Calculated properties

With r2SCAN meta-GGA, we obtain for Ta2WMo6 (space group C2/m, monoclinic) a number of electrons in occupied 5d states per Ta atom of 3.9, an occupied Ta 5d band center relative to the Fermi level of -2.53 eV, a number of electrons in occupied 5d states per W atom of 4.9, an occupied W 5d band center relative to the Fermi level of -2.72 eV, a number of electrons in occupied 4d states per Mo atom of 5.2 and an occupied Mo 4d band center relative to the Fermi level of -2.68 eV.
With r2SCAN+rVV10, we obtain for KAcSe4 (space group P4/nbm, tetragonal) an E_hull of 25 meV/atom, a crystal binding energy relative to isolated atoms of 4.01 eV/atom, a density ρ of 5.39 g/cm^3 and an energy of formation including the spin-orbit interaction of -1.413 eV/atom.